DFT results

With LAK, we obtain for TlHgInBr₃Cl₃ [P1] a hole mass (harmonic mean over directions) of 1.106 m_e. Calculations on the (101̄0) facet of PtB [P3̄m1] (8.0-Å-thick slab) with r²SCAN+SOC yield a work function of 5.39 eV. With DFT (PBEsol), we obtain for the (100) facet of Zr₄RhGa [I422] (16.6-Å-thick slab) a surface energy of 2.03 J/m². Calculations on the (100) facet of NaLiZnO₂ [C2/m] (10.5-Å-thick slab) with DFT-LDA yield an electron affinity of 2.46 eV. With DFT (PBEsol), we obtain for the (100) facet of BeZn₂Te₃ [Imm2] (4.2-Å-thick slab) a surface energy of 0.31 J/m². Calculations on BaCa₄Te₃Se₂ [Cm] with hybrid DFT (HSE06) yield an energy of mixing from BaCa4Te5 and BaCa4Se5 in the C2/m structure of 17.00 meV/atom. Calculations on the (110) surface of CeCu2In [Fm-3m] (9.4 Å film) with MACE-MPA-0 (machine-learned potential) yield a surface energy of 1.01 J/m². Calculations on the (100) facet of Ag₂GeS₂Te [Imm2] (8.3-Å-thick slab) with SG4 yield an electron affinity of 4.13 eV.